{"formula": "rock salt LaO", "xc": "DFT (r2SCAN)", "density [g/cm³]": 7.50, "formation energy ΔE_cp relative to the most competing phases [meV atom⁻¹]": 13, "Fermi-level density of states [per eV per atom]": 0.51}
{"formula": "BiAsO3", "sg": "Pc, no. 7", "xc": "r²SCAN+D4", "density [g/cm³]": 7.06}